r²SCAN run on amorphous InGaZnO4 (cooled at 3 K/ps), O atom (bonded to 3 In and 1 Zn at 2.01 to 2.18 Å), defect-free, quenched sample 1 (remark: such values missed their lab check; a learned potential made the glass) finished: C_Q (e²qQ/h) of ¹⁷O = -2.27 MHz, η (EFG) = 0.27